1. Sr2AuSb (Fm-3m): r2SCAN+rVV10 formation energy -1.05 eV/atom
2. Sb2OSe2 (C2/m), scheme: MBD-FI, parts: layers: HSE06+TS (on r2SCAN+rVV10's structures) exfoliation energy in HSE06+TS 20.4 meV/Å²
3. NiTeO4 (P21/c, no. 14): r2SCAN+U bulk modulus 164 GPa
4. Sm3Lu (P63/mmc, no. 194): r²SCAN bulk modulus 38 GPa
5. Th5PSe4 (I4/mmm, no. 139): derived from the RPA on the volume (on r2SCAN's orbitals) mass of Th per volume by the RPA 7.54 g/cm³
6. TiPdGe (P-62m): r2SCAN+DMFT at 600 K with a fixed double counting, paramagnetic paramagnet's gap by DMFT 0.0 eV, mass enhancement by DMFT 1.20, electronic heat capacity coefficient γ by DMFT, per formula unit 1.8 mJ/(mol K²), largest instantaneous local moment along one axis by DMFT 1.59 μB, paramagnet's largest lasting local moment along one axis by DMFT 0.10 μB
7. ordered Cd0.8Zn0.2Te(132) surface (I-4, no. 82): r2SCAN+rVV10 surface energy 0.39 J/m2
8. Ho2GaSi (P21/m, no. 11): r²SCAN bulk modulus 86 GPa
9. EuHfF7 (P21): r2SCAN+rVV10 (remark: the magnetic order is undecided) net magnetic moment 0.67 μB/atom
10. hexagonal Y2O2S(01-11) surface (P-3m1, no. 164): r²SCAN surface energy 0.81 J/m2
11. ordered GaSb0.5P0.5 (P-4m2, no. 115): r2SCAN+rVV10 calculated least direct gap 0.50 eV
12. K2Mg3H8 (Cmmm, no. 65): r²SCAN (remark: the crystal is unstable) energy to give off H2 0.48 eV per molecule